Computed values

We ran rev-vdW-DF2 on an ordered monolayer of the phosphonic acid C10H6F17O3P (R-PO(OH)2 → RPO3* + H2, R = 1H,1H,2H,2H-perfluorodecyl) on adsorbate-free W(110) surface (3.54 molecules per nm², 1 per cell) (remark: this kind of calculation missed its lab check; such changes were mostly too negative) and found that its change in work function on coating is 0.26 eV.
We ran rev-vdW-DF2 on an ordered monolayer of the carboxylic acid C5H10O2 (R-COOH → RCOO* + H*, R = butyl, H* on a surface anion) on pristine α-Al₂O₃(0001) (3.41 molecules per nm², 2 per cell) (remark: this kind of calculation missed its lab check; such changes were mostly too negative; a surface atom has sunk, which raises the work function, and another form may be as low) and found that its change in work function on coating (the step in the vacuum level, with no band bending) is 0.52 eV.
When an ordered monolayer of the thiol C8H18S (R-SH → RS* + ½ H2, R = octyl) on adsorbate-free Mo(110) surface (4.77 molecules per nm², 1 per cell) is calculated with BEEF-vdW on rev-vdW-DF2 geometries (remark: this kind of calculation missed its lab check; such changes were mostly too negative), the change in work function on coating is -1.90 eV.
We ran optB88-vdW on rev-vdW-DF2 geometries on an ordered monolayer of the phosphonic acid C11H25O4P (R-PO(OH)2 → RPO3H* + H*, R = 11-hydroxyundecyl, H* on a surface anion) on bare monoclinic HfO₂(1̄11) substrate (4.58 molecules per nm², 2 per cell) (remark: this kind of calculation missed its lab check; such changes were mostly too negative; a proton has passed between the heads, so the equation gives their average form) and found that its change in work function on coating (the step in the vacuum level, with no band bending) is -0.98 eV.
When an ordered monolayer of the silanetriol C11H27NO3Si (O-H* + R-Si(OH)3 → O-Si(OH)2R* + H2O, R = 11-aminoundecyl) on OH-terminated α-cristobalite SiO₂(101) (single silanols, 4.9 nm⁻²) (2.45 molecules per nm², 1 per cell) is calculated with r²SCAN+rVV10 on rev-vdW-DF2 geometries (remark: this kind of calculation missed its lab check; such changes were mostly too negative; the silanes aren't cross-linked), the change in work function on coating (the step in the vacuum level, with no band bending) is 0.63 eV.
We ran r²SCAN+rVV10 on rev-vdW-DF2 geometries on an ordered monolayer of the thiol C11H24S (R-SH → RS* + ½ H2, R = undecyl) on adsorbate-free Cu(111) surface (3.64 molecules per nm², 1 per cell) (remark: this kind of calculation missed its lab check; without the metal adatoms that real thiolates bind; such changes were mostly too negative) and found that its change in work function on coating is -1.05 eV.
We ran BEEF-vdW on rev-vdW-DF2 geometries on an ordered monolayer of the sulfonic acid C18H38O3S (R-SO3H → RSO3* + H*, R = octadecyl, H* on a surface anion) on pristine (101) face of TiO₂ in the anatase structure (5.17 molecules per nm², 2 per cell) (remark: this kind of calculation missed its lab check; such changes were mostly too negative) and found that its change in work function on coating (the step in the vacuum level, with no band bending) is -0.79 eV.
When an ordered monolayer of the phosphonic acid C8H19O3P (R-PO(OH)2 → RPO3H* + ½ H2, R = octyl) on adsorbate-free TiN(100) (3.2 molecules per nm², 2 per cell) is calculated with BEEF-vdW on rev-vdW-DF2 geometries (remark: this kind of calculation missed its lab check; such changes were mostly too negative), the change in work function on coating is 0.43 eV.
When an ordered monolayer of the thiol C2H6S (R-SH → RS* + H*, R = ethyl, H* on a surface anion) on bare monoclinic ZrO2(-111) (2.25 molecules per nm², 1 per cell) is calculated with optB88-vdW on rev-vdW-DF2 geometries (remark: this kind of calculation missed its lab check; such changes were mostly too negative), the change in work function on coating (the step in the vacuum level, with no band bending) is -0.75 eV.
When an ordered monolayer of the carboxylic acid C12H24O3 (R-COOH → RCOO* + ½ H2, R = 11-hydroxyundecyl) on adsorbate-free Ru(0001) surface (3.97 molecules per nm², 1 per cell) is calculated with BEEF-vdW on rev-vdW-DF2 geometries (remark: this kind of calculation missed its lab check; such changes were mostly too negative), the change in work function on coating is -2.49 eV.
We ran r²SCAN+rVV10 on rev-vdW-DF2 geometries on an ordered monolayer of the sulfonic acid C12H26O3S (R-SO3H → RSO3* + H*, R = dodecyl, H* on a surface anion) on bare monoclinic WO₃(001) substrate (1.84 molecules per nm², 1 per cell) (remark: this kind of calculation missed its lab check; such changes were mostly too negative; protons moved, so the layer isn't quite the equation's product) and found that its change in work function on coating (the step in the vacuum level, with no band bending) is -0.61 eV.
When an ordered monolayer of the silanetriol C11H26O4Si (O-H* + R-Si(OH)3 → O-Si(OH)2R* + H2O, R = 11-hydroxyundecyl) on OH/NH-terminated β-Si₃N₄(0001) (6.0 and 6.0 nm⁻², respectively) (4 molecules per nm², 2 per cell) is calculated with r²SCAN+rVV10 on rev-vdW-DF2 geometries (remark: this kind of calculation missed its lab check; such changes were mostly too negative; the silanes aren't cross-linked), the change in work function on coating (the step in the vacuum level, with no band bending) is -1.02 eV.
We ran r²SCAN+rVV10 on rev-vdW-DF2 geometries on an ordered monolayer of the carboxylic acid C7H6O2 (R-COOH → RCOO* + H*, R = phenyl, H* on a surface anion) on adsorbate-free Cu₂O(111) (3.23 molecules per nm², 1 per cell) (remark: this kind of calculation missed its lab check; such changes were mostly too negative; a non-stoichiometric surface may be more stable; protons moved, so the layer isn't quite the equation's product; includes a rearrangement of the surface) and found that its change in work function on coating (the step in the vacuum level, with no band bending) is -1.87 eV.
When an ordered monolayer of the alkyne C20H38 (Si-H* + R-C≡CH → Si-CH=CHR*, R = octadecyl) on Si(111), with one H on each top Si atom (5.21 molecules per nm², 2 per cell) is calculated with BEEF-vdW on rev-vdW-DF2 geometries (remark: this kind of calculation missed its lab check; such changes were mostly too negative), the change in work function on coating (the step in the vacuum level, with no band bending) is -1.15 eV.